Computed values

When In2AlTeSe2 (Cm, no. 8) (-1% biaxial strain parallel to (001)) is calculated with r²SCAN+D3(BJ), the electron band mass is 0.18 mₑ.